Calculated properties

KBaAs [F-43m] / r2SCAN+rVV10 / net spin moment: 0.00 μB per atom
BaPd5 [P6/mmm] / r²SCAN / net spin moment: 0.00 μB per atom
Ti₄NbN₅ [C2/m] / r²SCAN / net spin moment: 0.00 μB per atom
iron tetrafluoride [I4₁/a] / r2SCAN+U / net spin moment: 0.00 μB per atom
SrPd3O4 [Pm-3n] / HSE06 / net spin moment: 0.00 μB per atom
lithium superoxide [P6₃/mmc] / r²SCAN (remark: the magnetic order is undecided) / net spin moment: 0.00 μB per atom
ZnHf₄Se₈ [F-43m] / r²SCAN / net spin moment: 0.00 μB per atom
PdPtBe₄ [F222] / r²SCAN / net spin moment: 0.00 μB per atom